Computed values

- WGeO4 in Pnna, No. 52, +1% biaxial strain parallel to (010): r²SCAN longest W–neighbour distance in the first coordination sphere 2.122 angstrom, εzz (z normal to the (010) plane) -0.490 %
- Sb3Te4 in P63/m, No. 176: MACE-MPA-0 (machine-learned potential) heat of formation 0.0 eV atom⁻¹